Task: estimate the BLYP result for LaNiO6Cl in P312 (remark: not the ground state).
Answer: magnetic moment 0.00 μB per atom